Relaxed structures from a DFT study of Cu on In's site at the P core of the 90° Shockley partial in InP (F-43m)

They can include metastable forms and reference structures, such as a clean host or a free molecule. Learned potentials proposed many of the starting structures, and made any amorphous part.

The defect in the dipole's cell (CuIn287P288, net moment 2 μB), relaxed in r2SCAN:
576
Lattice="20.4103 -20.5032 0.021 22.9027 20.5032 -0.0398 0 0 16.707" pbc="T T T"
In 23.61 -16.655 0.014
P 11.414 -10.686 0.023
P 28.31 -7.25 -0.003
In 8.956 -6.38 0.015
In 30.709 -6.389 0.023
P 37.688 -3.922 0.004
P 8.865 -3.811 0.016
P 30.797 -3.842 0.016
In 3.964 -2.985 0.01
In 26.109 -2.95 -0.008
In 1.113 0.426 0.008
P 36.86 2.931 0.019
In 39.265 3.834 -0.021
In 17.372 3.9 -0.013
In 24.498 3.861 -0.016
P 31.881 6.328 0.043
P 17.427 6.44 -0.001
P 24.599 6.419 -0.01
In 34.295 7.222 0.005
In 19.829 7.282 -0.01
In 27.029 7.258 -0.001
P 12.648 9.81 -0.016
P 19.837 9.831 0
P 27.054 9.825 -0.008
In 15.042 10.653 0.03
In 22.236 10.693 -0.012
In 29.477 10.672 0.008
P 22.182 13.25 -0.016
P 29.445 13.244 -0.014
In 17.387 14.042 -0.004
In 24.586 14.101 -0.021
P 24.458 16.659 -0.036
In 19.63 17.499 -0.029
P 3.549 -0.444 0.075
In 8.25 0.432 0.054
In 14.643 0.632 0.143
P 15.001 13.191 0.089
In 31.912 3.723 0.199
In 33.183 -2.952 0.308
P 33.803 -0.512 1.08
In 11.94 0.63 1.622
P 35.968 -0.625 1.738
P 12.743 -3.752 1.938
In 12.666 -6.342 2.032
P 30.275 -0.462 2.018
P 22.942 -0.431 2.05
In 25.402 0.438 1.988
In 40.844 0.44 2.049
P 11.417 3.085 2.023
In 6.748 3.908 2.039
In 9.055 7.306 2.027
P 17.623 -17.513 2.093
In 20.027 -16.654 2.099
P 19.912 -14.098 2.094
P 27.082 -14.054 2.069
In 15.005 -13.299 2.1
In 22.313 -13.241 2.093
P 15.033 -10.708 2.093
P 22.288 -10.683 2.086
P 29.448 -10.664 2.074
In 31.856 -9.869 2.084
In 10.21 -9.791 2.116
In 17.456 -9.843 2.094
In 24.686 -9.811 2.086
P 17.518 -7.27 2.095
P 24.73 -7.258 2.081
P 31.843 -7.344 2.089
P 10.226 -7.195 2.103
In 19.946 -6.416 2.087
In 27.133 -6.394 2.08
P 20.1 -3.852 2.088
P 5.229 -3.82 2.109
P 27.253 -3.846 2.066
In 36.487 -3.122 2.101
In 15.256 -2.976 2.052
In 22.532 -2.972 2.074
In 7.647 -2.926 2.14
In 29.64 -2.93 2.083
P 15.837 -0.458 2.109
In 4.801 0.432 2.134
In 18.249 0.438 2.072
P 4.396 2.976 2.075
P 18.492 2.986 2.074
P 25.707 2.99 2.057
In 35.407 3.653 2.089
In 28.182 3.81 2.066
In 20.902 3.857 2.072
In 13.785 3.979 2.074
P 35.498 6.28 2.07
P 21 6.411 2.08
P 28.243 6.386 2.078
P 13.837 6.498 2.081
In 30.69 7.212 2.134
In 16.248 7.284 2.09
In 23.41 7.279 2.079
P 16.243 9.821 2.112
P 23.435 9.839 2.079
P 30.702 9.805 2.096
In 18.637 10.674 2.09
In 25.85 10.693 2.08
P 18.584 13.22 2.092
P 25.813 13.257 2.071
In 20.969 14.093 2.075
In 28.229 14.118 2.077
P 20.839 16.646 2.059
In 23.223 17.512 2.052
P 22.855 20.059 2.055
In 34.217 -6.494 2.219
P 33.014 2.629 2.239
P 7.275 -0.378 2.252
P 34.142 -3.976 2.408
Cu 32.343 0.354 2.655
P 12.36 -0.464 3.904
In 28.908 0.411 3.957
In 37.036 0.412 3.954
P 30.65 -4.037 4.139
In 26.11 -2.972 4.145
In 11.619 -2.941 4.092
P 26.481 -0.435 4.112
P 39.553 -0.433 4.061
P 14.929 2.992 4.126
P 36.829 2.962 4.131
In 39.258 3.818 4.127
In 24.51 3.85 4.146
In 10.24 3.978 4.135
P 10.252 6.506 4.118
P 24.444 16.651 4.144
In 19.627 17.536 4.132
P 21.233 -17.522 4.185
In 23.626 -16.659 4.188
P 16.271 -14.118 4.179
P 23.508 -14.106 4.181
In 18.685 -13.259 4.18
In 25.896 -13.239 4.174
P 11.417 -10.7 4.194
P 18.676 -10.695 4.176
P 25.857 -10.691 4.172
In 13.828 -9.798 4.171
In 21.088 -9.836 4.174
In 28.251 -9.847 4.166
P 21.144 -7.275 4.17
P 28.257 -7.313 4.168
P 13.862 -7.205 4.152
In 30.667 -6.544 4.179
In 16.31 -6.387 4.176
In 23.552 -6.399 4.165
In 9.024 -6.267 4.194
P 37.697 -3.897 4.198
P 16.428 -3.812 4.179
P 23.696 -3.845 4.159
P 9.057 -3.651 4.2
In 3.942 -2.992 4.187
In 18.902 -2.983 4.168
P 3.575 -0.443 4.191
P 19.328 -0.441 4.198
In 1.151 0.431 4.161
In 14.727 0.437 4.209
In 21.783 0.436 4.156
P 29.361 2.943 4.173
P 22.075 2.986 4.157
P 7.871 3.104 4.15
In 17.324 3.855 4.16
P 31.881 6.296 4.23
P 17.409 6.404 4.176
P 24.612 6.416 4.16
In 34.294 7.202 4.153
In 12.647 7.323 4.167
In 19.811 7.262 4.168
In 27.041 7.268 4.161
P 12.639 9.85 4.171
P 19.828 9.813 4.174
P 27.077 9.843 4.163
In 15.049 10.642 4.208
In 22.227 10.683 4.168
In 29.503 10.713 4.174
P 22.176 13.239 4.163
P 29.505 13.302 4.16
In 17.388 14.06 4.184
In 24.578 14.094 4.157
In 31.896 3.669 4.25
P 15.02 13.172 4.258
In 8.349 0.591 4.395
In 32.91 -2.991 4.46
P 32.246 -0.509 4.926
In 10.849 0.62 5.632
P 30.212 -0.613 5.911
P 36.133 -0.496 6.138
In 40.81 0.428 6.145
P 20.107 -3.852 6.246
P 27.208 -3.88 6.249
In 29.61 -3.091 6.215
In 22.539 -2.976 6.246
P 22.946 -0.436 6.243
In 25.379 0.452 6.219
P 25.688 3 6.245
P 11.428 3.057 6.175
In 20.896 3.847 6.245
In 28.145 3.839 6.224
In 13.8 3.906 6.201
P 13.834 6.444 6.235
P 35.55 6.382 6.249
In 9.059 7.304 6.222
In 23.409 7.267 6.248
P 25.804 13.24 6.244
In 20.969 14.101 6.247
In 28.218 14.095 6.242
P 20.833 16.657 6.224
In 23.219 17.523 6.229
P 22.857 20.074 6.198
P 17.596 -17.52 6.259
In 20.009 -16.667 6.268
P 19.901 -14.107 6.271
P 27.083 -14.058 6.277
In 22.305 -13.251 6.269
In 15.058 -13.247 6.267
P 15.051 -10.672 6.256
P 22.279 -10.692 6.265
P 29.45 -10.662 6.258
In 10.213 -9.796 6.279
In 17.474 -9.828 6.261
In 24.676 -9.821 6.257
In 31.852 -9.845 6.284
P 17.53 -7.262 6.252
P 24.714 -7.27 6.258
P 31.843 -7.316 6.291
P 10.229 -7.199 6.278
In 19.956 -6.412 6.255
In 27.118 -6.427 6.256
In 12.667 -6.337 6.262
P 5.206 -3.85 6.267
P 12.739 -3.741 6.268
In 15.241 -2.956 6.293
In 36.492 -3.038 6.268
In 7.613 -2.942 6.27
In 4.653 0.429 6.32
In 18.147 0.435 6.291
P 4.387 2.983 6.265
P 18.477 2.979 6.251
In 35.622 3.808 6.269
In 6.749 3.901 6.265
P 20.997 6.404 6.254
P 28.232 6.406 6.258
In 30.676 7.229 6.283
In 16.234 7.272 6.264
P 16.24 9.811 6.293
P 23.432 9.827 6.254
P 30.7 9.817 6.266
In 18.636 10.662 6.262
In 25.847 10.677 6.251
P 18.591 13.207 6.262
In 34.23 -6.482 6.355
P 7.041 -0.438 6.353
P 15.673 -0.407 6.395
P 33.213 2.911 6.416
P 34.164 -3.949 6.454
In 33.789 0.394 6.739
P 10.701 -0.424 8.043
In 29.173 0.42 8.14
P 26.651 -0.426 8.248
In 37.351 0.403 8.171
In 25.888 -13.192 8.349
P 25.874 -10.647 8.348
In 28.275 -9.799 8.343
P 21.141 -7.264 8.349
P 28.305 -7.251 8.349
P 13.894 -7.248 8.327
In 16.334 -6.417 8.347
In 23.553 -6.395 8.346
P 16.482 -3.854 8.342
P 37.686 -3.922 8.348
P 23.702 -3.835 8.339
In 18.934 -3 8.342
In 26.118 -2.95 8.329
In 11.288 -2.939 8.268
P 19.358 -0.461 8.334
P 39.749 -0.451 8.287
In 21.777 0.44 8.319
P 36.877 2.935 8.349
P 7.939 2.992 8.331
P 22.069 2.988 8.336
P 29.393 2.97 8.303
P 14.951 3.137 8.332
In 39.285 3.841 8.327
In 10.281 3.928 8.266
In 17.371 3.902 8.34
In 24.499 3.862 8.331
P 24.6 6.419 8.343
P 10.255 6.463 8.302
In 34.304 7.224 8.341
In 12.652 7.281 8.324
In 19.829 7.283 8.344
In 27.029 7.258 8.347
P 12.647 9.813 8.336
P 27.054 9.823 8.346
In 22.235 10.694 8.342
P 29.446 13.241 8.338
P 22.181 13.251 8.337
In 17.387 14.04 8.346
In 24.585 14.101 8.332
P 24.457 16.659 8.317
In 19.631 17.498 8.321
P 21.219 -17.522 8.36
In 23.61 -16.655 8.367
P 16.278 -14.099 8.362
P 23.51 -14.097 8.359
In 18.694 -13.247 8.361
P 11.414 -10.686 8.375
P 18.675 -10.681 8.356
In 13.838 -9.826 8.351
In 21.089 -9.827 8.353
In 8.956 -6.381 8.368
In 30.706 -6.405 8.37
P 8.865 -3.812 8.369
P 30.782 -3.848 8.355
In 3.963 -2.985 8.364
P 3.548 -0.444 8.429
In 1.111 0.426 8.36
In 8.249 0.432 8.409
In 31.88 3.757 8.445
P 31.881 6.344 8.387
P 17.427 6.441 8.352
P 19.836 9.832 8.353
In 15.04 10.657 8.379
In 29.478 10.668 8.356
P 14.998 13.197 8.431
In 14.641 0.632 8.497
In 33.192 -3.071 8.633
P 33.933 -0.605 9.24
In 11.941 0.631 9.974
P 36.001 -0.627 10.1
P 12.743 -3.752 10.291
In 25.405 0.444 10.331
P 17.626 -17.511 10.448
P 19.912 -14.097 10.448
P 27.081 -14.054 10.422
In 22.314 -13.241 10.447
P 15.035 -10.701 10.447
P 22.287 -10.684 10.44
P 29.447 -10.664 10.427
In 31.856 -9.872 10.438
In 17.46 -9.84 10.447
In 24.684 -9.814 10.44
P 17.52 -7.267 10.448
P 24.724 -7.261 10.435
P 31.843 -7.343 10.442
In 19.948 -6.415 10.44
In 27.125 -6.407 10.434
In 12.666 -6.342 10.386
P 20.103 -3.851 10.441
P 27.231 -3.853 10.422
In 15.256 -2.975 10.404
In 22.535 -2.971 10.424
In 29.635 -3.023 10.444
P 30.047 -0.486 10.351
P 22.947 -0.43 10.401
In 18.251 0.438 10.424
In 40.847 0.443 10.402
P 4.395 2.976 10.428
P 18.492 2.986 10.427
P 25.708 2.992 10.41
P 11.416 3.085 10.376
In 35.534 3.699 10.437
In 28.178 3.81 10.419
In 6.747 3.908 10.393
In 20.903 3.857 10.425
In 13.784 3.979 10.427
P 35.503 6.304 10.424
P 21.001 6.412 10.433
P 28.241 6.383 10.432
P 13.837 6.499 10.434
In 9.055 7.306 10.381
In 16.247 7.287 10.443
In 23.41 7.279 10.432
P 23.435 9.839 10.432
P 30.702 9.805 10.448
In 18.636 10.675 10.443
In 25.85 10.692 10.433
P 18.583 13.222 10.445
P 25.813 13.256 10.424
In 20.969 14.092 10.428
In 28.229 14.116 10.429
P 20.837 16.646 10.412
In 23.223 17.511 10.405
P 22.855 20.059 10.41
In 20.031 -16.653 10.453
In 15.022 -13.287 10.453
In 10.211 -9.792 10.468
P 10.226 -7.197 10.456
P 5.229 -3.821 10.461
In 36.508 -3.137 10.456
In 7.647 -2.926 10.493
P 15.839 -0.458 10.461
In 4.8 0.433 10.487
In 30.681 7.216 10.483
P 16.242 9.824 10.463
In 34.226 -6.518 10.575
P 7.272 -0.379 10.606
P 33.026 2.877 10.605
P 34.158 -3.99 10.765
In 32.363 0.397 11.013
P 12.361 -0.462 12.257
In 11.62 -2.94 12.445
P 39.56 -0.437 12.418
In 28.842 0.423 12.4
In 37.058 0.415 12.365
P 21.234 -17.522 12.54
In 23.627 -16.66 12.542
P 16.272 -14.115 12.536
P 23.508 -14.106 12.535
In 18.688 -13.258 12.535
In 25.896 -13.24 12.528
P 11.417 -10.696 12.55
P 18.676 -10.694 12.531
P 25.855 -10.692 12.527
In 28.249 -9.852 12.521
In 13.83 -9.796 12.528
In 21.088 -9.836 12.529
P 21.142 -7.275 12.524
P 28.251 -7.317 12.525
P 13.862 -7.204 12.506
In 30.665 -6.567 12.54
In 16.31 -6.386 12.53
In 23.55 -6.401 12.522
In 9.024 -6.268 12.548
P 30.643 -4.052 12.521
P 16.429 -3.811 12.532
P 23.69 -3.846 12.514
In 3.943 -2.993 12.54
In 18.903 -2.982 12.52
In 26.103 -2.981 12.512
P 3.576 -0.444 12.544
P 26.444 -0.435 12.479
In 1.153 0.431 12.515
In 21.785 0.437 12.509
P 29.357 2.946 12.537
P 14.929 2.992 12.479
P 22.076 2.987 12.51
P 36.843 2.963 12.511
P 7.87 3.103 12.503
In 39.278 3.823 12.489
In 17.324 3.856 12.512
In 24.51 3.851 12.504
In 10.24 3.976 12.488
P 17.408 6.405 12.528
P 24.612 6.416 12.514
P 10.252 6.505 12.472
In 34.305 7.21 12.524
In 12.647 7.322 12.52
In 19.811 7.262 12.521
In 27.041 7.266 12.52
P 12.639 9.85 12.525
P 19.828 9.813 12.527
P 27.077 9.84 12.517
In 22.226 10.682 12.521
In 29.502 10.712 12.529
P 22.176 13.239 12.516
P 29.505 13.301 12.512
In 17.39 14.056 12.541
In 24.578 14.094 12.51
P 24.444 16.65 12.497
In 19.632 17.529 12.49
P 37.699 -3.898 12.561
P 9.057 -3.651 12.553
P 19.329 -0.441 12.55
In 14.728 0.437 12.561
P 31.875 6.335 12.598
In 15.05 10.638 12.563
P 15.021 13.169 12.621
In 8.35 0.59 12.747
In 31.864 3.747 12.711
In 32.931 -3.102 12.858
P 32.263 -0.619 13.504
In 10.849 0.622 13.984
P 30.179 -0.617 14.317
P 36.093 -0.504 14.508
In 40.814 0.429 14.508
P 11.428 3.057 14.529
P 17.598 -17.521 14.623
In 20.011 -16.667 14.625
P 19.901 -14.108 14.626
P 27.083 -14.059 14.631
In 22.305 -13.252 14.624
In 15.057 -13.248 14.627
P 15.05 -10.674 14.612
P 22.278 -10.693 14.62
P 29.45 -10.663 14.613
In 10.213 -9.794 14.638
In 17.473 -9.83 14.617
In 24.675 -9.823 14.613
In 31.852 -9.849 14.641
P 17.529 -7.263 14.606
P 24.711 -7.272 14.613
P 10.228 -7.197 14.632
In 19.955 -6.413 14.61
In 27.115 -6.432 14.618
In 12.667 -6.336 14.616
P 5.206 -3.85 14.62
P 20.103 -3.853 14.6
P 27.196 -3.885 14.614
P 12.739 -3.741 14.621
In 29.599 -3.11 14.607
In 15.242 -2.956 14.646
In 22.534 -2.978 14.605
In 36.492 -3.04 14.635
In 7.613 -2.942 14.623
P 22.936 -0.437 14.6
In 18.148 0.435 14.644
In 25.365 0.455 14.603
P 4.387 2.982 14.62
P 18.476 2.979 14.603
P 25.687 3.001 14.602
In 20.896 3.846 14.598
In 28.145 3.834 14.615
In 6.749 3.9 14.618
In 13.801 3.906 14.554
P 13.834 6.444 14.589
P 20.997 6.404 14.607
P 28.231 6.402 14.615
P 35.547 6.381 14.615
In 9.058 7.302 14.576
In 16.234 7.27 14.617
In 23.409 7.267 14.602
P 16.241 9.81 14.649
P 23.432 9.827 14.607
P 30.698 9.823 14.624
In 18.637 10.661 14.616
In 25.847 10.677 14.605
P 18.592 13.207 14.619
P 25.804 13.24 14.597
In 20.97 14.1 14.601
In 28.218 14.094 14.596
P 20.835 16.656 14.582
In 23.221 17.523 14.583
P 22.859 20.073 14.552
P 31.843 -7.32 14.653
In 34.232 -6.494 14.726
P 7.042 -0.439 14.706
P 15.674 -0.407 14.748
In 4.654 0.429 14.674
In 35.616 3.807 14.65
In 30.671 7.238 14.673
P 33.204 2.911 14.807
P 34.175 -3.964 14.867
In 33.807 0.422 15.313
P 10.703 -0.424 16.396
In 37.338 0.397 16.538
In 11.289 -2.939 16.622
P 39.742 -0.452 16.639
P 26.648 -0.431 16.613
In 29.186 0.404 16.64
In 10.282 3.928 16.62
P 21.221 -17.523 16.715
P 16.275 -14.104 16.719
P 23.51 -14.097 16.713
In 18.69 -13.25 16.716
In 25.888 -13.192 16.703
P 18.673 -10.684 16.71
P 25.875 -10.647 16.702
In 13.837 -9.827 16.708
In 21.087 -9.829 16.708
In 28.276 -9.796 16.698
P 21.139 -7.266 16.704
P 13.893 -7.249 16.681
In 16.333 -6.418 16.702
In 23.551 -6.397 16.703
P 16.48 -3.855 16.696
P 23.696 -3.838 16.695
In 18.932 -3.001 16.697
P 19.353 -0.461 16.688
In 21.771 0.44 16.679
P 7.94 2.992 16.685
P 22.067 2.988 16.689
P 29.404 2.963 16.669
P 14.951 3.137 16.686
P 10.255 6.462 16.656
In 12.653 7.279 16.678
